First-principles data

Within PBE, a (11-20) film of In2SbBi (around 7 Å thick, {110} surface in the parent cubic setting, substitutional P on the outermost Bi sites) is found to have an E_vac − E_VBM of 4.79 eV.
A (111) film of caesium hexachlorogermanate (Cs2GeCl6) (≈11-Å-thick layer) was studied in PBEsol, where its E_vac − E_VBM equals 6.50 eV.
a (10-10)-oriented MgZnSe2 surface (R-3m) (d_slab = 7.7 Å) was studied in PBEsol, where its E_vac − E_VBM equals 4.96 eV.
The point defect Vac_Sb^{0} (site 3 of 3) in a sheet of ScSb3Se2Te4 (supercell size: 20 atoms) was studied in HSE06 (remark: doubtful), where its E_vac − E_VBM equals 5.43 eV.
Within PBE, a (010)-oriented SrSnS3 surface (Pnma) (d_slab = 7.7 Å) is found to have an E_vac − E_VBM of 5.47 eV.
Within PBE0@PBE, a (11-20)-oriented Mg3SSe2 surface (P3m1) (d_slab = 4.1 Å) is found to have an E_vac − E_VBM of 7.14 eV.
Within PBE, the (11-20) surface of Ga3PAsSb (P3m1) (8.1 Å film) is found to have an E_vac − E_VBM of 4.77 eV.
A sheet of aluminium trichloride (AlCl3) (C2/m) (3 layers thick) was studied in PBEsol+D3(BJ), where its E_vac − E_VBM equals 7.78 eV.
A sheet of Sn2SSe (Amm2) (2 layers thick) was studied in LDA (remark: doubtful), where its E_vac − E_VBM equals 4.35 eV.
Within PBE, a (100)-oriented Ga6P3Sb2As surface (C2) (d_slab = 6.1 Å) is found to have an E_vac − E_VBM of 5.11 eV.
The (001) surface plane of yttrium orthoniobate (YNbO4) (P2/c) (d_slab = 5.3 Å) was studied in r2SCAN, where its E_vac − E_VBM equals 7.55 eV.
Within WC, a (10-10) film of boron nitride (BN) (≈9-Å-thick layer) is found to have an E_vac − E_VBM of 6.41 eV.
Within LDA, the (110) surface of MgZnO2 (P4/mmm) (4.3 Å film) is found to have an E_vac − E_VBM of 4.75 eV.
a (110)-oriented zinc-blende SiGe surface (H-terminated 7.8 Å slab) was studied in PBE, where its E_vac − E_VBM equals 4.59 eV.
The (11-20) surface of MgGeN2 (R3m) (8.0 Å film) was studied in r2SCAN, where its E_vac − E_VBM equals 5.12 eV.
A sheet of tungsten(VI) dioxydibromide (WO2Br2) (Pmma) (2 layers thick) was studied in rev-vdW-DF2, where its E_vac − E_VBM equals 6.90 eV.
a (0001)-oriented hexagonal lutetium sesquioxide surface (d_slab = 5.8 Å) was studied in PBE, where its E_vac − E_VBM equals 6.62 eV.
A sheet of Sn2S3Se (Pmc21) (2 layers thick) was studied in revTPSS (remark: doubtful), where its E_vac − E_VBM equals 6.50 eV.
A sheet of InGa5Se3Te2S was studied in revPBE (remark: doubtful), where its E_vac − E_VBM equals 5.43 eV.
Within LDA, a sheet of 2H-WSSe (1-layer) (remark: doubtful) is found to have an E_vac − E_VBM of 6.01 eV.
As measured, Bi2O2Se (I4/mmm) has an ionisation energy of 5.1 eV (n-type, valence band level). The (101) surface plane of bismuth oxyselenide (Bi2O2Se) (I4/mmm) (d_slab = 3.7 Å) was studied in HSE06@PBE, where its E_vac − E_VBM equals 5.60 eV.
a (100)-oriented LaSi2NbO8 surface (I-4m2) (d_slab = 10.3 Å) was studied in HSE06@PBE, where its E_vac − E_VBM equals 8.11 eV.
The (110) surface of Ga3AsN2 (Cmc21) (10.3 Å film) was studied in r²SCAN+rVV10, where its E_vac − E_VBM equals 5.66 eV.
a (110)-oriented Ga3P2As surface (Cmc21) (d_slab = 7.6 Å) was studied in PBE, where its E_vac − E_VBM equals 5.42 eV.